Calculated properties

When an yttrium-for-carbon substitution (Y_C) in silicon carbodiimide nitride (Si2CN4) (Aea2, orthorhombic) is calculated with HSE, the nearest-neighbour Y–N distance, charge state +3 is 2.31 Å, the distance of the Y atom from the lattice site, charge +3 is 2.26 Å, the nearest-neighbour Y–N distance, charge state +2 is 2.18 Å, the distance of the Y atom from the lattice site, charge +2 is 2.44 Å, the nearest-neighbour Y–N distance, charge state +1 is 2.14 Å and the distance of the Y atom from the lattice site, charge +1 is 2.33 Å. We ran HSE on Y on Si's site in alpha-Si3N4 (P31c) (on the 6c site with 4 N neighbours at a mean 1.74 Å) and found that its nearest-neighbour Y–N distance, charge state -3 is 2.09 Å, its distance of the Y atom from the lattice site, charge -3 is 0.27 Å, its nearest-neighbour Y–N distance, charge state -5 is 2.11 Å and its distance of the Y atom from the lattice site, charge -5 is 0.56 Å.